orthorhombic LaScAs2Te2 (Pmn2_1, no. 31) was studied in HSE, where its alloy formation enthalpy from the Pnma parent compounds ScAsTe and LaAsTe equals 17.18 meV per atom.

monoclinic La3ScAs4Te4 (Pm, no. 6) was studied in HSE, where its alloy formation enthalpy from the Pnma parent compounds ScAsTe and LaAsTe equals 19.79 meV per atom.